Simulation summary

r2SCAN meta-GGA gives Ba8Sb4H2O [I4/mmm] a modulus of rigidity of 22 GPa and a tensile modulus of 54 GPa.

r2SCAN meta-GGA predicts that NbO [Pm-3m] has a modulus of rigidity of 158 GPa and a tensile modulus of 394 GPa.

r2SCAN meta-GGA predicts that the (151) LiPtZn3 surface [Cmcm] has a surface energy σ of 1.08 J/m2.

HSE06 hybrid DFT gives ThP2S6 [P42/m] a calculated Eg (direct) of 3.60 eV, a D_calc of 3.27 g/cm³ and a formation energy ΔEcp relative to the most competing phases of -26 meV atom⁻¹.

r2SCAN meta-GGA predicts that the (001) LiZn2GaSe4 surface [I-42m] has a surface energy σ of 0.56 J/m2.

r2SCAN meta-GGA gives CuPt-ordered GaAlAs2 [R3m] a net spin moment of 0.00 μB/atom.

r2SCAN+rVV10 gives Zn3MnS4 [P3m1] a formation energy per atom of -0.99 eV/atom.

PBEsol+DMFT at 600 K with a fixed double counting, paramagnetic gives Ba2NiH5 [I4mm] a charge gap of the paramagnetic DMFT solution of 0.0 eV, a largest DMFT instantaneous on-site magnetic moment (z component) of 0.97 Bohr magnetons and a DMFT long-time local moment along one axis in the paramagnetic state, maximum over sites of 0.43 Bohr magnetons.